Simulation summary

α-cristobalite SiO2(101) slab terminated by 4.9 single Si–OH groups per nm² of surface, etch step (*O)3Si(OCH3) + HF(g) + H2O(g) → (*O)2SiF(OCH3) + *OH + H2O(g) (HF breaking the Si-O back bond, with H2O as the proton's relay), 1.63 nm² cell | RPBE//r2SCAN+rVV10 (remark: r2SCAN+rVV10 missed its lab check on barriers) | energy barrier from the adsorbed reactants to the transition state: 1.50 eV | saddle-point energy relative to the separated-reactant asymptote: 0.62 eV
Si0.75Ge0.25(001) 2×1, Cl-covered, strained to Si, −1.0%, reaction GeH4(g) + Cl* → H* + GeH3Cl(g) (exchange with a surface group; the two bonds swap partners) at a surface Si atom, 2.36 nm² cell | r2SCAN+rVV10 (remark: not checked against measurements; one random arrangement of the alloy) | activation barrier from the adsorbed state: 1.58 eV | ΔE_TS with reactants at infinite separation as reference: 1.47 eV | E_a,rev (from adsorbed products): 1.25 eV | energetic span δE, max(E_j − E_i) with state j after state i, desorption included: 1.58 eV
Cl-passivated Si(100)-2×1 with each dimer atom bonded to one Cl, reaction BCl3 → BCl2* + Cl* (opening one of the surface's Si-Si bonds), 1.18 nm² cell | HSE06-D3(BJ)//r2SCAN+rVV10 (remark: r2SCAN+rVV10 missed its lab check on barriers) | E_a from the adsorbed state: 3.01 eV | ΔE‡ relative to the separated reactants: 2.72 eV
hydrogenated amorphous silicon carbonitride (a-SiCN:H, 39 at.% H, Si36N22C28H54 cell), reaction Si-H + NH3 → Si-NH2 + H2 of one molecule with one Si-H bond, at one 1.49 Å bond picked as typical, with the attacked Si bonded to 2 H and 2 C, and the leaving H to 1 Si | PBE0-D3(BJ) on r2SCAN+rVV10 geometries (remark: barely checked against measurements; the glass is a bond-switching model; probably about 0.2 eV too low, to judge by coupled cluster on molecules) | energy barrier relative to the most stable pre-reaction complex at the bond: 1.91 eV